Within HSE, O at an interstitial site in ordered AlSb0.5As0.5 [P-4m2] (ordered alloy) is found to have a closest oxygen–aluminum distance, charge state +1 of 1.81 Å, a closest oxygen–aluminum distance, charge state 0 of 1.81 Å, a closest oxygen–aluminum distance, charge state -1 of 1.83 Å and a closest oxygen–aluminum distance, charge state -2 of 1.99 Å.